Co5Ni6Pd (space group Cmmm); r2SCAN; E<sub>form</sub>: 0.01 eV atom⁻¹
Ca<sub>3</sub>(AsO<sub>4</sub>)<sub>2</sub> (space group C2/m, #12); r2SCAN; E<sub>form</sub>: -2.44 eV atom⁻¹; vs observed: Ca3(AsO4)2 (R3c): formation enthalpy -796 kcal/mol, or -2.66 eV/atom (298 K)
BaPdZnAl intermetallic (space group R3m, #160); r2SCAN; E<sub>form</sub>: -0.52 eV atom⁻¹
V<sub>4</sub>Cr<sub>2</sub>Ga intermetallic (space group R-3m, #166); r2SCAN; E<sub>form</sub>: -0.03 eV atom⁻¹
tetragonal sodium thallium gallium telluride NaTlGa2Te4 (space group I422); r2SCAN+rVV10; E<sub>form</sub>: -0.57 eV atom⁻¹
Ti<sub>3</sub>TaN<sub>2</sub> (titanium tantalum nitride) (space group Cmcm, #63); r2SCAN; E<sub>form</sub>: -1.33 eV atom⁻¹
La<sub>3</sub>PtGa<sub>3</sub> intermetallic (space group Imm2, #44); r2SCAN; E<sub>form</sub>: -0.83 eV atom⁻¹
BaMn<sub>3</sub>Ge<sub>2</sub> (barium manganese germanide) (space group P6<sub>3</sub>/mmc, #194); r2SCAN; E<sub>form</sub>: -0.37 eV atom⁻¹